First-principles data

Q: What does MEAM (force field) give for Fe3CoNi8 in Cmmm (remark: without LO-TO splitting)?
A: The ω_max(Γ) is 305 1/cm.